First-principles data

Compound  Symmetry  Theory  Remark  Bulk modulus [GPa]
PtAgO<sub>2</sub>  P2/m  r²SCAN  -  141
HfV2O6  C2/m  PBEsol  -  112
PbGe<sub>2</sub>Br<sub>6</sub>  C2/m  rVV10  -  20
Ta<sub>2</sub>WMo<sub>6</sub>  C2/m  PBEsol  -  271
AuCu<sub>2</sub>Zn  I4/mmm  PBEsol  -  155
ordered Al<sub>0.5</sub>In<sub>0.5</sub>N  Cmmm  r²SCAN  -  162
InAuZrTe<sub>3</sub>  P2<sub>1</sub>/m  SevenNet-l3i5 (machine-learned potential)  doubtful: it relaxed to a cell whose proportions differ from the given one's by over 8%  23
Sc<sub>4</sub>AlN<sub>3</sub>  P6<sub>3</sub>/mmc  PBEsol  -  145
Zr<sub>4</sub>Pd<sub>3</sub>PtGe<sub>4</sub>  Pm  MACE-MPA-0 (machine-learned potential)  -  156
ordered Hf<sub>0.5</sub>Zr<sub>0.5</sub>Ag  P4mm  SevenNet-0 (machine-learned potential)  -  104
Nb4Co3IrPb4  P-43m  HISS  -  178
GaAl<sub>5</sub>P<sub>3</sub>Sb<sub>3</sub>  Pmm2  PBEsol  -  66